Computed values

WSe₂ (tungsten(IV) selenide) (space group P6₃/mmc), 2H polytype, [0001] uniaxial tension, all other stress components zero / r2SCAN+rVV10 / minimum eigenvalue of the acoustic tensor at 8.8% tensile strain 2.6 GPa
Nb (columbium) (space group Im3̄m), tensile loading in the [100] direction, uniaxial stress state / DFT-r2SCAN (remark: past the first instability in r2SCAN) / minimum eigenvalue of the acoustic tensor at 7.5% tensile strain -12.5 GPa / minimum eigenvalue of the acoustic tensor at 10% tensile strain -24.6 GPa / minimum eigenvalue of the acoustic tensor at 17.5% tensile strain -51.0 GPa
WSi₂ (tungsten silicide) (space group I4/mmm), C11b structure, uniaxial tension along [100], all other stress components relaxed / DFT-r2SCAN / minimum eigenvalue of the acoustic tensor at 10% tensile strain 115.6 GPa / minimum eigenvalue of the acoustic tensor at 12.5% tensile strain 93.4 GPa
Si₃N₄ (trisilicon tetranitride) (space group P6₃/m), β-Si₃N₄ prototype, uniaxial strain εzz with z ⊥ (112̄0), εxx = εyy = εxy = 0 / DFT-r2SCAN / minimum eigenvalue of the acoustic tensor at 18% tensile strain 66.7 GPa
SiC (carborundum) (space group P6₃mc), polytype 4H, unconfined compression, loading axis [0001] / DFT-r2SCAN / effective elastic modulus of the slowest sound wave at a compressive strain of 18% 48.8 GPa / effective elastic modulus of the slowest sound wave at a compressive strain of 21.5% 26.7 GPa / effective elastic modulus of the slowest sound wave at a compressive strain of 22% 34.4 GPa
MoSi₂ (moly disilicide) (space group I4/mmm), C11b phase, tensile loading in the [001] direction with the other stresses relaxed, hydrostatic pressure fixed at 8 GPa, stress and strain measured from the hydrostatically loaded state / DFT-r2SCAN / minimum eigenvalue of the acoustic tensor at 10% tensile strain 105.6 GPa
W (wolfram) (space group Im3̄m), under uniaxial strain perpendicular to (110), in-plane lattice parameters fixed / DFT-r2SCAN (remark: past the first instability in r2SCAN) / minimum eigenvalue of the acoustic tensor at 24% tensile strain 1.1 GPa
Al (aluminium) (space group Fm3̄m), pure shear stress on the (111) plane in the [11̄0] direction / DFT-r2SCAN (remark: past the first instability in r2SCAN) / effective elastic constant of the slowest sound wave at shear strain γ = 17.5% 6.8 GPa
Mo (molybdenum) (space group Im3̄m), pulled along [100] under a steady isostatic pressure of 4 GPa, otherwise free to deform, stress and strain zeroed after pressurization / DFT-r2SCAN / minimum eigenvalue of the acoustic tensor at 12.5% tensile strain 9.5 GPa
C (carbon) (space group Fd3̄m), under uniaxial compression along [100], all other stress components relaxed / DFT-r2SCAN / effective elastic modulus of the slowest sound wave at a compressive strain of 24% 116.9 GPa
TaN (tantalum(III) nitride) (space group P6̄m2), WC prototype, fully relaxed shear in the (0001)[21̄1̄0] slip system / DFT-r2SCAN / effective elastic constant of the slowest sound wave at shear strain γ = 14% 95.6 GPa
Rh (metallic rhodium) (space group Fm3̄m), relaxed [111] tensile loading at a fixed hydrostatic pressure of −2 GPa, stress and strain measured from equilibrium at that pressure / DFT-r2SCAN (remark: run without spin, though a magnetic state lies lower at the highest stress) / minimum eigenvalue of the acoustic tensor at 5% tensile strain 91.3 GPa / minimum eigenvalue of the acoustic tensor at 7.5% tensile strain 70.3 GPa
LiNbO₃ (lithium metaniobate) (space group R3c), LiNbO₃-type, uniaxial tension along [101̄1], other stress components relaxed / DFT-r2SCAN (remark: past the first instability in r2SCAN) / minimum eigenvalue of the acoustic tensor at 9.4% tensile strain -7.9 GPa
TiN (titanium(III) nitride) (space group Fm3̄m), tensile loading in the [110] direction, uniaxial stress state / DFT-r2SCAN (remark: past the first instability in r2SCAN) / minimum eigenvalue of the acoustic tensor at 15% tensile strain 56.9 GPa / minimum eigenvalue of the acoustic tensor at 25% tensile strain 1.0 GPa
Ta (elemental tantalum) (space group Im3̄m), under uniaxial strain perpendicular to (100), in-plane lattice parameters fixed / DFT-r2SCAN / minimum eigenvalue of the acoustic tensor at 18% tensile strain 2.0 GPa
CeO₂ (cerium(IV) oxide) (space group Fm3̄m), CaF2-type, under uniaxial tensile stress along [110] / DFT-r2SCAN (remark: past the first instability in r2SCAN) / minimum eigenvalue of the acoustic tensor at 15% tensile strain 15.4 GPa / minimum eigenvalue of the acoustic tensor at 22.5% tensile strain -10.3 GPa
Al₂O₃ (aluminium oxide) (space group R3̄c), corundum-type, isotropic in-plane tensile strain in (101̄0), zero stress normal to the plane / DFT-r2SCAN / smallest elastic wave modulus when biaxially strained by 6% 47.0 GPa / smallest elastic wave modulus when biaxially strained by 8% 3.0 GPa
Si (elemental silicon) (space group Fd3̄m), pure shear stress on the (001) plane in the [100] direction / DFT-r2SCAN / effective elastic constant of the slowest sound wave at shear strain γ = 14% 42.7 GPa / effective elastic constant of the slowest sound wave at shear strain γ = 21% 35.2 GPa
HfO2 (space group P21/c), baddeleyite structure, axes a < b < c, β = 100°, in compression along [001], other stresses relaxed / DFT-r2SCAN / effective elastic modulus of the slowest sound wave at a compressive strain of 16% 18.8 GPa / effective elastic modulus of the slowest sound wave at a compressive strain of 18% 56.4 GPa
GaN (gallium mononitride) (space group P6₃mc), wurtzite phase, under pure shear stress on the (101̄0) plane in the [0001] direction / DFT-r2SCAN (remark: past the first instability in r2SCAN) / effective elastic constant of the slowest sound wave at shear strain γ = 35% -13.0 GPa
Ge (germanium) (space group Fd3̄m), tensile loading in the [111] direction, uniaxial stress state / DFT-r2SCAN / minimum eigenvalue of the acoustic tensor at 15% tensile strain 18.8 GPa
SiO2 (space group P3121), α-quartz structure, in uniaxial strain normal to (0001), lateral lattice held / DFT-r2SCAN / minimum eigenvalue of the acoustic tensor at 39% tensile strain 46.9 GPa
CaF₂ (calcium difluoride) (space group Fm3̄m), CaF2-type, under uniaxial tensile stress along [110] / DFT-r2SCAN (remark: past the first instability in r2SCAN) / minimum eigenvalue of the acoustic tensor at 12.5% tensile strain 7.2 GPa / minimum eigenvalue of the acoustic tensor at 20% tensile strain -12.6 GPa
Cu (copper) (space group Fm3̄m), pure shear stress on the (111) plane in the [1̄1̄2] direction / DFT-r2SCAN / effective elastic constant of the slowest sound wave at shear strain γ = 7% 11.7 GPa / effective elastic constant of the slowest sound wave at shear strain γ = 10.5% 4.2 GPa
Ru (space group P63/mmc), under a constant hydrostatic tension of 2 GPa, in tension along [0001], other stresses relaxed, stress and strain counted from the hydrostatic state / DFT-r2SCAN (remark: past the first instability in r2SCAN) / minimum eigenvalue of the acoustic tensor at 7.5% tensile strain 119.7 GPa / minimum eigenvalue of the acoustic tensor at 10% tensile strain 96.7 GPa / minimum eigenvalue of the acoustic tensor at 15% tensile strain 36.6 GPa
RuSi (ruthenium monosilicide) (space group Pm3̄m), tensile loading in the [111] direction, uniaxial stress state / DFT-r2SCAN (remark: past the first instability in r2SCAN) / minimum eigenvalue of the acoustic tensor at 10% tensile strain 60.8 GPa / minimum eigenvalue of the acoustic tensor at 17.5% tensile strain 24.1 GPa
NiAl (nickel monoaluminide) (space group Pm3̄m), triaxial tension, σ1 = σ2 = σ3 / DFT-r2SCAN (remark: past the first instability in r2SCAN) / stiffness of the softest long-wavelength acoustic mode at 10% mean linear strain 13.6 GPa / stiffness of the softest long-wavelength acoustic mode at 12% mean linear strain 13.3 GPa
TiSi₂ (titanium disilicide) (space group Fddd), C54 phase, b < a < c, (001)[110] shear, all other stress components relaxed / DFT-r2SCAN / effective elastic constant of the slowest sound wave at shear strain γ = 21% 26.3 GPa
RuAl (ruthenium monoaluminide) (space group Pm3̄m), pulled along [111] under a steady isostatic pressure of 8 GPa, otherwise free to deform, stress and strain zeroed after pressurization / DFT-r2SCAN (remark: run without spin, though a magnetic state lies lower at the highest stress) / minimum eigenvalue of the acoustic tensor at 10% tensile strain 63.9 GPa / minimum eigenvalue of the acoustic tensor at 12.5% tensile strain 47.0 GPa
Ir (iridium) (space group Fm3̄m), under uniaxial strain perpendicular to (110), in-plane lattice parameters fixed / DFT-r2SCAN / minimum eigenvalue of the acoustic tensor at 6% tensile strain 119.6 GPa / minimum eigenvalue of the acoustic tensor at 9% tensile strain 62.7 GPa
Ni (nickel) (space group Fm3̄m), pure shear stress on the (110) plane in the [11̄0] direction / DFT-PBEsol / effective elastic constant of the slowest sound wave at shear strain γ = 17.5% 4.6 GPa
CoSi2 (space group Fm-3m), fluorite-type structure, under a constant hydrostatic pressure of 8 GPa, in tension along [100], other stresses relaxed, stress and strain counted from the hydrostatic state / DFT-r2SCAN (remark: run without spin, though a magnetic state lies lower at the highest stress) / minimum eigenvalue of the acoustic tensor at 12.5% tensile strain 6.6 GPa